Simulation summary

- Ta3Nb8Pt2 (space group P-1): r2SCAN mean atomic volume 17.4 Å^3/atom